DFT results

At the HSE06 hybrid DFT level, Al on Zr's site near the interface of amorphous ZrO2 on amorphous Al2O3 (4.7 Å into the amorphous ZrO2 from interface 1, at a site bonded to 6 O) (remark: one site in one model; a metastable level; the glass itself may hold the carrier; this method missed its lab check) shows a transition level above valence band of amorphous ZrO2 (0/-1) of 0.84 eV, a transition level below conduction band of amorphous ZrO2 (0/-1) of 4.23 eV, a transition level above valence band of amorphous Al2O3 (0/-1) of 0.86 eV and a transition level below conduction band of amorphous Al2O3 (0/-1) of 4.57 eV.